We ran HSE06 on In substituting for Zn in Pd5Zn2Si [Pbam] (1 in 8) and found that its D(E) averaged from about 0.4 eV below to about 0.4 eV above EF is 0.233 states/eV per atom.
We ran HSEsol on neutral antisite Ge on the Nb sublattice in Ge₂NbRu₃ [P4/mmm] (simulation box of 24 atoms) and found that its D(E) averaged from about 0.4 eV below to about 0.4 eV above EF is 0.303 states/eV per atom.
We ran r2SCAN on C₃Cr₂Ta₄ [P3m1] and found that its D(E) averaged from about 0.4 eV below to about 0.4 eV above EF is 0.408 states/eV per atom.
When In incorporated on the Ir sublattice in CoGe₄Ir [P4/mmm] (on 1 of 4 sublattice sites) is calculated with HSE06, the D(E) averaged from about 0.4 eV below to about 0.4 eV above EF is 0.271 states/eV per atom.
When rock-salt InP [Fm3̄m] is calculated with WC, the D(E) averaged from about 0.4 eV below to about 0.4 eV above EF is 0.482 states/eV per atom.
We ran PBEsol on Ca₃Cu₇MgZn [R3̄m] and found that its D(E) averaged from about 0.4 eV below to about 0.4 eV above EF is 0.488 states/eV per atom.
When Si incorporated on the Al sublattice (7-fold site) in Al₃Cu₂Sr [Cmcm] (on 1 of 12 sublattice sites) is calculated with r2SCAN+SOC, the D(E) averaged from about 0.4 eV below to about 0.4 eV above EF is 0.207 states/eV per atom.
We ran r2SCAN-L on Sn3CuAg2 [R-3c] and found that its D(E) averaged from about 0.4 eV below to about 0.4 eV above EF is 0.378 states/eV per atom.
We ran HSE06 on neutral antisite Ag on the Au sublattice (next to 3 Ag, 4 Au and 5 Zn) in Ag₄Au₅Zn₄ [P1̄] (simulation box of 26 atoms) (remark: doubtful) and found that its D(E) averaged from about 0.4 eV below to about 0.4 eV above EF is 0.270 states/eV per atom.
When neutral antisite Sn on the Ge sublattice (site 1 of 2) in Ge₅SnY₈ [I4̄] (simulation box of 28 atoms) is calculated with LDA, the D(E) averaged from about 0.4 eV below to about 0.4 eV above EF is 0.455 states/eV per atom.
When a neutral Se vacancy in Mo₃S₆Se₂Ta [P6̄m2] (simulation box of 48 atoms) is calculated with r2SCAN+D3(BJ), the D(E) averaged from about 0.4 eV below to about 0.4 eV above EF is 0.177 states/eV per atom.
We ran HSE06 on Bi incorporated on the Sb sublattice in AsSb₃Zr₅ [P6₃/mcm] (on 1 of 12 sublattice sites) and found that its D(E) averaged from about 0.4 eV below to about 0.4 eV above EF is 0.448 states/eV per atom.